DFT results

Within HSE06, the (110) surface of Y4ScSe4 (I4/m) (6.2 Å film) (remark: doubtful: it includes the strain energy of another functional's geometry) is found to have a surface energy γ of 0.7 J/m2.